First-principles data

- clean Si(001)-2×1 with −3.0% in-plane biaxial strain, reaction Sn (second layer) + Si (top layer) → Sn (top layer) + Si (second layer) (direct exchange between the top two layers; the two bonded atoms swap places directly, with no adatom or vacancy to help), 2.22 nm² slab cell: RPBE//r²SCAN+rVV10 (remark: not checked against measurements) reaction energy -0.89 eV
- clean Ir(111), reaction SiMe3(NMe2) → SiMe3* + NMe2* (SiMe3(NMe2) = (dimethylamino)trimethylsilane), lateral cell area: 1.02 nm²: optB88-vdW//r²SCAN+rVV10 (remark: not checked against measurements; a structure isn't fully relaxed) reaction energy (from the separated reactants to the adsorbed products, with the surface annealed) -1.44 eV
- model native oxide of Mo: a-MoO₃, 4.1 OH nm⁻², reaction C6H6N* + H* → aniline at a full inhibitor layer of aniline (bound by aniline + OH* → C6H6N* + H2O; 2.7 per nm²), lateral cell area: 1.46 nm²: rev-vdW-DF2//r²SCAN+rVV10 (remark: r2SCAN+rVV10 missed its lab check on layers' densities and losses; a structure isn't fully relaxed; one patch of a glass that a learned potential made) reaction energy (to the separated products) 0.75 eV
- amorphous Si₄₀O₄₀N₁₈C₁₀H₁₄ cell representing SiOCN with 11 at.% H, reaction Si-N + HF → Si-F + H-N of one molecule with one Si-N bond, one representative scissile bond of 1.72 Å making angles of 122° and 127° at N, first shells: 2 O and 2 N around the attacked Si, 3 Si around the leaving N: r²SCAN on r²SCAN+rVV10 geometries (remark: the same calculation in r2SCAN+rVV10 missed its lab check on reaction energies; the glass is a bond-switching model; the attacked bond doesn't fully break) reaction energy (from the free gas and the empty glass, negative if favourable) 0.54 eV